Calculated properties

* strontium titanium manganese oxide (Sr₂TiMnO₆) in P4/mmm, +1% axial strain in the [100] direction: LAK (remark: not the ground state) total magnetic moment per atom 0.30 Bohr magnetons per atom
* ordered Sn₀.₅Si₀.₅O₂ in P2: GGA-PBE enthalpy of formation -2.06 eV atom⁻¹
* intermetallic MnNi in P-6m2: DFT-LDA (remark: not the ground state; doubtful; without LO-TO splitting) maximum zone-center phonon frequency (no LO-TO splitting) 319 cm-1
* titanium molybdenum nitride (TiMoN₂) in P6₃/mmc, (0001) biaxial strain, ε = -3%: AM05 mean density of states in a window of roughly ±0.2 eV centred on EF 0.554 states/eV per atom, strain energy Es 40.96 meV atom⁻¹, ⟨σ∥⟩ (tension positive) -24.13 GPa